{"compound": "CdHfO₃ (cadmium hafnate)", "space_group": "R3̄, rhombohedral", "system": "neutral O vacancy defect", "method": "DFT (r2SCAN)", "change in total supercell magnetisation on introducing a vacancy [μB]": 0.00}
{"compound": "IrMgNd₄", "space_group": "F4̄3m, cubic", "system": "neutral Nd vacancy defect", "method": "DFT (r2SCAN)", "remark": "4f moments left out", "change in total supercell magnetisation on introducing a vacancy [μB]": 0.00}
{"compound": "Pt₃Si₄", "space_group": "C2/m, monoclinic", "system": "neutral Pt vacancy defect", "method": "DFT (r2SCAN)", "change in total supercell magnetisation on introducing a vacancy [μB]": 0.00}
{"compound": "ordered Mg₀.₇₅Hg₀.₂₅Te", "space_group": "P4̄3m, cubic", "system": "neutral Te vacancy defect", "method": "r2SCAN+rVV10", "change in total supercell magnetisation on introducing a vacancy [μB]": 0.00}
{"compound": "Y2HfN3", "space_group": "Immm", "system": "neutral N vacancy", "method": "DFT (r2SCAN)", "change in total supercell magnetisation on introducing a vacancy [μB]": 0.00}
{"compound": "Sc₆AsSe₃", "space_group": "P2₁/m, monoclinic", "system": "neutral Se vacancy defect", "method": "DFT (r2SCAN)", "change in total supercell magnetisation on introducing a vacancy [μB]": 1.59}
{"compound": "LiSr4B3N6", "space_group": "Im-3m", "system": "neutral B vacancy", "method": "DFT (r2SCAN)", "change in total supercell magnetisation on introducing a vacancy [μB]": 1}
{"compound": "CuAlTe₂ (copper aluminium ditelluride)", "space_group": "I4̄2d, tetragonal", "system": "neutral Te vacancy defect", "method": "r2SCAN+rVV10", "change in total supercell magnetisation on introducing a vacancy [μB]": 0.00}
{"compound": "MgSr₂TeO₆", "space_group": "C2/m, monoclinic", "system": "neutral O vacancy defect", "method": "DFT (r2SCAN)", "change in total supercell magnetisation on introducing a vacancy [μB]": 0.00}
{"compound": "In₂Zn₅Te₈", "space_group": "I4̄m2, tetragonal", "system": "neutral Te vacancy defect", "method": "r2SCAN+rVV10", "change in total supercell magnetisation on introducing a vacancy [μB]": 0.00}
{"compound": "PdNdKO₃", "space_group": "C2/m, monoclinic", "system": "neutral O vacancy defect", "method": "DFT (r2SCAN)", "remark": "4f moments left out", "change in total supercell magnetisation on introducing a vacancy [μB]": 0.00}
{"compound": "wolframite-type scandium orthoniobate", "system": "neutral Nb vacancy defect", "method": "DFT (r2SCAN)", "change in total supercell magnetisation on introducing a vacancy [μB]": 1}
{"compound": "K₂Fe₂O₇B₂", "space_group": "P321, trigonal", "system": "neutral O vacancy defect", "method": "r2SCAN+U", "change in total supercell magnetisation on introducing a vacancy [μB]": 0.00}
{"compound": "In₄CdSb₄S", "space_group": "R3m, rhombohedral", "system": "neutral S vacancy defect", "method": "r2SCAN+rVV10", "change in total supercell magnetisation on introducing a vacancy [μB]": 0.00}
{"compound": "CaSc5Pd6", "space_group": "Cmmm", "system": "neutral Pd vacancy", "method": "DFT (r2SCAN)", "change in total supercell magnetisation on introducing a vacancy [μB]": 0.00}
{"compound": "CrB-type PdZr", "system": "neutral Pd vacancy defect", "method": "DFT (r2SCAN)", "change in total supercell magnetisation on introducing a vacancy [μB]": 1.8}
{"compound": "Sc₂ZnS₄ thiospinel", "system": "neutral Zn vacancy defect", "method": "DFT (r2SCAN)", "change in total supercell magnetisation on introducing a vacancy [μB]": 0.00}
{"compound": "Cu₂GeTe₂S", "space_group": "Imm2, orthorhombic", "system": "neutral Cu vacancy defect", "method": "DFT (r2SCAN)", "change in total supercell magnetisation on introducing a vacancy [μB]": 0.00}
{"compound": "AlIr₃ScY", "space_group": "R3m, rhombohedral", "system": "neutral Y vacancy defect", "method": "DFT (r2SCAN)", "change in total supercell magnetisation on introducing a vacancy [μB]": 0.00}
{"compound": "Zn₂GeTe₄", "space_group": "I4̄2m, tetragonal", "system": "neutral Ge vacancy defect", "method": "r2SCAN+rVV10", "change in total supercell magnetisation on introducing a vacancy [μB]": 0.00}
{"compound": "Rh₈Li₄SbTe₃", "space_group": "Pm3̄m, cubic", "system": "neutral Sb vacancy defect", "method": "r2SCAN+rVV10", "change in total supercell magnetisation on introducing a vacancy [μB]": -4.46}
{"compound": "Ag₃PmTe₃", "space_group": "R3̄, rhombohedral", "system": "neutral Te vacancy defect", "method": "r2SCAN+rVV10", "remark": "4f moments left out", "change in total supercell magnetisation on introducing a vacancy [μB]": 0.00}
{"compound": "La₂(SO₄)₃ (lanthanum sulphate)", "space_group": "R3̄c, rhombohedral", "system": "neutral O vacancy defect", "method": "DFT (r2SCAN)", "change in total supercell magnetisation on introducing a vacancy [μB]": 0.00}
{"compound": "Ge3Te4", "space_group": "R-3m", "system": "neutral Ge vacancy", "method": "r2SCAN+rVV10", "change in total supercell magnetisation on introducing a vacancy [μB]": 0.00}
{"compound": "Cd₃RuTm₄", "space_group": "P4/mmm, tetragonal", "system": "neutral Tm vacancy defect", "method": "DFT (r2SCAN)", "remark": "4f moments left out", "change in total supercell magnetisation on introducing a vacancy [μB]": 0.00}
{"compound": "La2FeGaO6", "space_group": "P21/c", "system": "neutral La vacancy", "method": "DFT (r2SCAN)", "change in total supercell magnetisation on introducing a vacancy [μB]": 1}
{"compound": "ZnInAsSe", "space_group": "I212121", "system": "neutral Se vacancy", "method": "DFT (r2SCAN)", "change in total supercell magnetisation on introducing a vacancy [μB]": 0.00}
{"compound": "delafossite CuNdO₂", "system": "neutral O vacancy defect", "method": "DFT (r2SCAN)", "remark": "4f moments left out", "change in total supercell magnetisation on introducing a vacancy [μB]": 0.00}
{"compound": "TlSe-type In₀.₅Ga₀.₅Te", "system": "neutral Te vacancy defect", "method": "r2SCAN+rVV10", "change in total supercell magnetisation on introducing a vacancy [μB]": 0.00}
{"compound": "V₃LaSr₃O₁₀", "space_group": "P4/mmm, tetragonal", "system": "neutral vanadium vacancy defect", "method": "DFT (r2SCAN)", "change in total supercell magnetisation on introducing a vacancy [μB]": -2.05}
{"compound": "Ti₂N (dititanium nitride)", "space_group": "P4/mmm, tetragonal", "system": "neutral N vacancy defect", "method": "DFT (r2SCAN)", "change in total supercell magnetisation on introducing a vacancy [μB]": 0.00}
{"compound": "Al₂GaN₃", "space_group": "Cmc2₁, orthorhombic", "system": "neutral N vacancy defect", "method": "DFT (r2SCAN)", "change in total supercell magnetisation on introducing a vacancy [μB]": 1}